Computed values

| compound | case | method | remark | result |
|---|---|---|---|---|
| Si in place of one Al atom 2.3 Å below the Al-terminated θ-CuAl2(001) surface | - | rev-vdW-DF2 | this method missed its lab check on pure metals | substitution energy (Si taken from solid Si, Al returned to solid Al) 0.51 eV; segregation energy (from the like site 4.7 Å deep, negative if this site is favored) 0.01 eV |
| Hf in place of one Cu atom 4.1 Å below the Cu(111) surface | - | rev-vdW-DF2 | this method missed its lab check on pure metals | substitution energy (Hf taken from solid Hf, Cu returned to solid Cu) 0.28 eV |
| Al in place of one Si atom in the top plane of the Si-terminated C49-TiSi2(021) surface | axes a < c < b | r2SCAN+rVV10 on rescaled rev-vdW-DF2 geometries | the same calculation in rev-vdW-DF2 missed its lab check on pure metals; the real surface would probably be partly covered by its own adatoms; metastable, as the impurity lies lower away from the site | substitution energy (Al taken from solid Al, Si returned to solid Si) 0.33 eV; segregation energy (from the like site 5.4 Å deep, negative if this site is favored) 0.03 eV |
| Zn on W's site in amorphous W2N | mean over sites | RPBE on r2SCAN geometries | not checked against measurements; a learned potential made the glass | substitution energy (against bulk Zn and bulk W) 0.26 eV |
| Mo_Ta in a-Ta50N32O18 | sample mean, one value per site | RPBE on r2SCAN geometries | not checked against measurements; a learned potential made the glass | substitution energy (against bulk Mo and bulk Ta) 0.65 eV |
| substitutional zinc impurity on a host site 0.7 Å below the stepped (211) face of iridium | - | BEEF-vdW on rescaled rev-vdW-DF2 geometries | the same calculation in rev-vdW-DF2 missed its lab check on pure metals | substitution energy (Zn taken from solid Zn, Ir returned to solid Ir) -0.90 eV; segregation energy (from the like site 4.6 Å deep, negative if this site is favored) -0.98 eV |
| As_Al in Al(111) (site depth 4.7 Å) | - | rev-vdW-DF2 | this method missed its lab check on pure metals | substitution energy (As taken from gaseous AsH3 minus 3/2 H2, Al returned to solid Al) -0.40 eV |
| Al/Ru-terminated RuAl(110) with one Ru atom 2.1 Å below the surface replaced by N | off-site relaxation of N | RPBE on rescaled rev-vdW-DF2 geometries | the same calculation in rev-vdW-DF2 missed its lab check on pure metals | substitution energy (N taken from gaseous NH3 minus 3/2 H2, Ru returned to solid Ru) 2.60 eV; segregation energy (from the like site 4.2 Å deep, negative if this site is favored) -0.51 eV |
| Mg in place of one Sc atom 4.9 Å below the Al/Sc-terminated Al3Sc(111) surface | - | rev-vdW-DF2 | this method missed its lab check on pure metals | substitution energy (Mg taken from solid Mg, Sc returned to solid Sc) 2.16 eV |
| S in place of one Ru atom in the top plane of the Ru(0001) surface | - | rev-vdW-DF2 | this method missed its lab check on pure metals | substitution energy (S taken from gaseous H2S minus H2, Ru returned to solid Ru) -0.71 eV; segregation energy (from the like site 4.2 Å deep, negative if this site is favored) -2.51 eV |
| Rh(100) slab with a single Cl-for-Rh substitution at 1.8 Å depth | - | RPBE on rescaled rev-vdW-DF2 geometries | the same calculation in rev-vdW-DF2 missed its lab check on pure metals; metastable, as the impurity lies over 1 eV lower away from the site | substitution energy (Cl taken from gaseous HCl minus ½ H2, Rh returned to solid Rh) 4.08 eV; segregation energy (from the like site 3.7 Å deep, negative if this site is favored) 0.18 eV |
| Pt_Mo in Mo(100) (site depth 1.4 Å) | - | r2SCAN+rVV10 on rescaled rev-vdW-DF2 geometries | the same calculation in rev-vdW-DF2 missed its lab check on pure metals | substitution energy (Pt taken from solid Pt, Mo returned to solid Mo) 0.10 eV; segregation energy (from the like site 4.6 Å deep, negative if this site is favored) -0.07 eV |
| one Ga atom filling a single W vacancy 1.2 Å beneath the Si-terminated (112) facet of tetragonal-phase WSi2 | off-site relaxation of Ga | r2SCAN+rVV10 on rescaled rev-vdW-DF2 geometries | the same calculation in rev-vdW-DF2 missed its lab check on pure metals | substitution energy (Ga taken from gaseous GaH3 minus 3/2 H2, W returned to solid W) 0.90 eV; segregation energy (from the like site 5.1 Å deep, negative if this site is favored) -1.06 eV |
| Hf_Ti in Ti(0001) (site depth 4.5 Å) | - | r2SCAN+rVV10 on rescaled rev-vdW-DF2 geometries | the same calculation in rev-vdW-DF2 missed its lab check on pure metals; magnetic, but relaxed without spin | substitution energy (Hf taken from solid Hf, Ti returned to solid Ti) 0.13 eV |
| Al/Ni-terminated NiAl(110) with one Ni atom 4.2 Å below the surface replaced by H | H sits at the side of the vacancy, whose formation is included | rev-vdW-DF2 | this method missed its lab check on pure metals | substitution energy (H taken from gaseous ½ H2, Ni returned to ferromagnetic solid Ni) 1.40 eV |
| one Zn atom filling a single Al vacancy 2.2 Å beneath the Al/Ir-terminated (110) facet of IrAl | - | r2SCAN+rVV10 on rescaled rev-vdW-DF2 geometries | the same calculation in rev-vdW-DF2 missed its lab check on pure metals | substitution energy (Zn taken from solid Zn, Al returned to solid Al) 1.60 eV; segregation energy (from the like site 4.4 Å deep, negative if this site is favored) 0.22 eV |
| Si-terminated MnP-type RhSi(011) with Hf substituted for one Rh atom 3.3 Å below the surface | shortest axis b, longest axis c | BEEF-vdW on rescaled rev-vdW-DF2 geometries | the same calculation in rev-vdW-DF2 missed its lab check on pure metals | substitution energy (Hf taken from solid Hf, Rh returned to solid Rh) 1.13 eV |
| Ti replacing one Si atom in the outermost atomic layer of the Si-terminated (112) surface of tetragonal MoSi2 | - | BEEF-vdW on rescaled rev-vdW-DF2 geometries | the same calculation in rev-vdW-DF2 missed its lab check on pure metals | substitution energy (Ti taken from solid Ti, Si returned to solid Si) -0.08 eV; segregation energy (from the like site 4.4 Å deep, negative if this site is favored) -0.71 eV |
| single Ta-for-Si substitution in the terminating Si plane of CoSi2(111) | off-site relaxation of Ta | RPBE on rescaled rev-vdW-DF2 geometries | the same calculation in rev-vdW-DF2 missed its lab check on pure metals; the thin clean slab is slightly more stable with its upper planes slid | substitution energy (Ta taken from solid Ta, Si returned to solid Si) 0.70 eV; segregation energy (from the like site 6.1 Å deep, negative if this site is favored) 0.20 eV |
| As in place of one Al atom 5.5 Å below the Al-terminated γ-TiAl(110) surface | indices of the four-atom cell | BEEF-vdW on rescaled rev-vdW-DF2 geometries | the same calculation in rev-vdW-DF2 missed its lab check on pure metals | substitution energy (As taken from gaseous AsH3 minus 3/2 H2, Al returned to solid Al) -0.85 eV |
| substitutional Sb atom in the top layer of W(110) | - | RPBE on rescaled rev-vdW-DF2 geometries | the same calculation in rev-vdW-DF2 missed its lab check on pure metals | substitution energy (Sb taken from gaseous SbH3 minus 3/2 H2, W returned to solid W) -2.30 eV; segregation energy (from the like site 4.4 Å deep, negative if this site is favored) -3.50 eV |
| substitutional Zn at the Ni site 3.8 Å below the Si-terminated NiSi2(111) surface | - | BEEF-vdW on rescaled rev-vdW-DF2 geometries | the same calculation in rev-vdW-DF2 missed its lab check on pure metals | substitution energy (Zn taken from solid Zn, Ni returned to ferromagnetic solid Ni) 2.98 eV |
| C_Si in Mo3Si(110) (Si termination, depth 3.2 Å) | off-site relaxation of C | BEEF-vdW on rescaled rev-vdW-DF2 geometries | the same calculation in rev-vdW-DF2 missed its lab check on pure metals | substitution energy (C taken from gaseous CH4 minus 2 H2, Si returned to solid Si) 5.02 eV |
| substitutional Zn at the Ti site 1.3 Å below the Al-terminated Al3Ti(110) surface | off-site relaxation of Zn | BEEF-vdW on rescaled rev-vdW-DF2 geometries | the same calculation in rev-vdW-DF2 missed its lab check on pure metals | substitution energy (Zn taken from solid Zn, Ti returned to solid Ti) 1.63 eV; segregation energy (from the like site 4.0 Å deep, negative if this site is favored) -0.13 eV |